Computed values

r2SCAN meta-GGA predicts that Ni13In9 [P-3m1] has a bulk modulus of 141 GPa.